Computed values

With r2SCAN, we obtain for orthorhombic silver indium telluride (Fdd2) a m_e* of 0.06 m0.
With LDA, we obtain for the neutral V_S defect (next to 3 Cr) in hexagonal MoCrS4 (molybdenum chromium sulfide) (P-6m2) (24-atom host supercell, chemical potentials taken from the elemental phases) (remark: doubtful: it includes the strain energy of another functional's geometry) a defect formation energy of 2.81 eV.
With HSE06@PBE, we obtain for a nanosheet of trigonal SnPt2S6 (tin platinum sulfide) (P-31m) (layer number N = 1) a CBM depth below vacuum of 4.16 eV.
Calculations on trigonal lanthanum yttrium oxide (P3m1) with PBEsol yield an a-axis length of 3.779 Å, a c lattice constant of 5.912 Å, a density ρ of 6.263 g/cm^3, a mean NN distance of 2.308 Å and a separation of the closest pair of atoms of 2.204 Å.
With RPBE, we obtain for tetragonal Ca4SiGe(101) (P4/mmm) (16.4 Å thick film) a CBM depth below vacuum of 2.09 eV.
With mBJ, we obtain for Hf substituting for La in KLaTi2O6 (P4/mmm) (1 in 4) a maximum local spin moment of 0.123 Bohr magnetons.
With PBEsol, we obtain for cubic aluminum nitride(110) (F-43m) (13.9 Å thick film) an E_surf of 2.43 J m-2.
With PBE+D3(BJ), we obtain for trigonal NbNBr (P3m1) an average DOS within approximately ±0.2 eV of the Fermi level of 1.087 states/eV per atom and an avg. Fermi velocity v_F of 2.125 10⁵ m/s.
Calculations on cubic nickel(II) sulfide(001) (Fm-3m) (18.6 Å thick film) with PBEsol yield an E_vac − E_F of 5.19 eV.
Calculations on the neutral V_Te defect (site 2 of 3) in trigonal bismuth monotelluride (P-3m1) (36-atom cell, Bi-rich growth conditions) with SevenNet-0+D3(BJ) (machine-learned potential) yield a defect formation energy of 1.06 eV.
Calculations on orthorhombic Cs2TeSe2 (Cmc21) with revTPSS (remark: doubtful: it includes the strain energy of another functional's geometry) yield a formation energy per atom of -0.93 eV atom⁻¹.
Calculations on a neutral Mg vacancy in MgAl2 (Fd-3m) (48-atom cell) with PBEsol yield an average outward displacement of the defect's nearest neighbors of -0.018 Å and a maximum change in position of a host atom of 0.073 Å.
Calculations on the neutral V_Cr defect in cubic ZnCr2Se4 (zinc chromium selenide) (Fd-3m) (calculated in a cell of 28 atoms) with r2SCAN yield a net spin magnetic moment per cell of 18.01 Bohr magnetons and a maximum local spin moment of 3.125 Bohr magnetons.
Calculations on monoclinic intermetallic W4Mo (C2/m) with r2SCAN yield an average DOS within approximately ±0.2 eV of the Fermi level of 0.427 states/eV per atom.
Calculations on the (010) surface of GeSi2C2Sn (Cm) (6.9 Å film) with r2SCAN yield an ionization potential (IP) of 4.90 eV.
Calculations on triclinic NbTa6SbN8O8 (P1) with LAK (remark: doubtful: it includes the strain energy of another functional's geometry) yield a formation energy per atom of -1.97 eV atom⁻¹.
Calculations on a nanosheet of rhombohedral MoAsBr (R3m) (layer number N = 1) with rev-vdW-DF2 (remark: doubtful) yield an ionization potential (IP) of 6.11 eV.
With PBE+D3(BJ), we obtain for a nanosheet of trigonal vanadium disulfide (P-3m1) (2 ML) a cleavage energy E_cl of 0.65 J m-2.
With r2SCAN, we obtain for the Si_Ga defect (site 1 of 2) in hexagonal Ga2AlN3 (gallium aluminum nitride) (P63mc) (1 out of 12) an energy of substitution of 0.89 eV.
With PBEsol+D3(BJ), we obtain for orthorhombic SnGeO4(100) (Pmn21) (7.7 Å thick film) (remark: doubtful: it includes the strain energy of another functional's geometry) an E_surf of 2.21 J m-2.
Calculations on LaRhSb (P-62m) with PBE yield a mean atomic volume of 23.7 Å³/atom.
Calculations on a (010) slab of monoclinic TaNbO5 (tantalum niobium oxide) (Cm) (7.7 Å thick film) with PBEsol yield an ionization potential (IP) of 6.32 eV.
Calculations on a (100) slab of monoclinic Sc4AlN5 (scandium aluminum nitride) (C2/m) (13.5 Å thick film) with r2SCAN (remark: doubtful: it includes the strain energy of another functional's geometry) yield an E_surf of 3.80 J m-2.
Calculations on a nanosheet of hexagonal tin dioxide (P63mc) (5 ML) with PET-MAD-S 1.6+D3(BJ) (machine-learned potential) yield a cleavage energy E_cl of 0.36 J m-2.